First-principles data

DFT-r2SCAN run on ZrTi2Mn (space group #71) finished: volume-normalised absorption cross-section of a small spherical particle in water over 400–700 nm = 10 μm²/μm³, volume-normalised absorption cross-section of a small spherical particle in water over 700–1350 nm = 3.7 μm²/μm³